Simulation summary

orthorhombic Ir7Pt [Fmm2] / r2SCAN meta-GGA / largest Pt–ligand distance in the first coordination shell: 2.769 Å
rhombohedral AgI3 [R-3m] / WC / calculated E_gap: 0.00 eV
tetragonal Ti5Co4Ag [P4/mmm] / EAM (force field) (remark: doubtful: it relaxed to a cell whose proportions differ from the given one's by over 8%) / shear modulus (VRH average): 39.71 GPa / Hill Young's modulus EH: 108.0 GPa / stiffness matrix element C11: 174.6 GPa / stiffness matrix element C12: 84.95 GPa / stiffness matrix element C13: 124.2 GPa / stiffness matrix element C33: 145.0 GPa
triclinic BaSc2S4O12 [P-1], on the lattice of BaSc2Se4O12 / mBEEF / me*: 1.73 m₀
InSc2Al4N7 [R3m] / r2SCAN-L / me*: 0.42 m₀
Sn2Ge2SSe3 [I4/mmm], at 1 GPa / r2SCAN meta-GGA / unit-cell edge length a: 5.741 Å / c-axis length: 11.53 Å / density ρ: 5.696 g/cm³ / mean nearest-neighbor separation: 2.846 Å / shortest S nearest-neighbour distance: 2.805 Å / largest S–ligand distance in the first coordination shell: 2.870 Å
C10H16O5 [P1], at 2 GPa / r2SCAN+D3(BJ) / calculated smallest direct gap: 6.353 eV
MoRuFe2 [P4/mmm] / DFT (PBEsol) (remark: not the ground state) / calculated E_gap: 0.00 eV
Mg3La4Ge [P4/mmm] / r2SCAN meta-GGA / unit-cell edge length a: 3.991 Å / c-axis length: 15.12 Å / density ρ: 4.834 g/cm³ / mean nearest-neighbor separation: 3.306 Å / shortest Mg nearest-neighbour distance: 3.418 Å / largest Mg–ligand distance in the first coordination shell: 3.991 Å
cubic TaAgCu4 [F-43m], on the lattice of TaRhCu4 / r2SCAN meta-GGA / calculated E_gap: 0.00 eV
Co2PtNi [P4/mmm] / EAM (force field) / atomic volume: 11.7 Å^3/atom
orthorhombic RhNiPt2Al4 [Imm2], on the lattice of RhNiCu2Al4 / HSE06 hybrid DFT / calculated E_gap: 0.00 eV
KTlBr2 [R-3m], on the lattice of KTlI2 / r2SCAN meta-GGA / calculated E_gap: 3.77 eV
rutile-type CuF2 [P42/mnm] / DFT (PBEsol) (remark: doubtful) / mean nearest-neighbor separation: 1.948 Å
orthorhombic Nb2V2PdIn [Cmm2], -1.6% uniaxial strain along [010] / r2SCAN meta-GGA / unit-cell edge length a: 3.385 Å / unit cell dimension b: 13.50 Å / c-axis length: 8.530 Å / density ρ: 8.670 g/cm³ / mean nearest-neighbor separation: 2.665 Å / shortest Pd nearest-neighbour distance: 2.682 Å
tetragonal Co2AuSn [P4/mmm] / MVS / calculated E_gap: 0.00 eV